Computed values

The 48 In atoms in amorphous In-Zn mixed oxide with a molar In-to-Zn ratio of 2:1 (defect-free, melt-quenched sample 5) was studied in r2SCAN (remark: such values missed their lab check, which had only other elements; a learned potential made the glass), where its site-averaged absolute value of C_Q for ¹¹⁵In (all In sites) equals 187 MHz, its mean absolute ¹¹⁵In C_Q of the 21 InO5 sites equals 202 MHz and its mean absolute ¹¹⁵In C_Q of the 26 InO6 sites equals 168 MHz.